PbBi2Se4 (space group R-3m) by HSE06+D3 → net magnetization 0.00 Bohr magnetons per atom